Computed values

Compound; Space group; Functional; Remark; Highest zone-center phonon [cm-1]
Cd4ZnSeTe4; I-4m2; Stillinger-Weber (force field); without LO-TO splitting; 260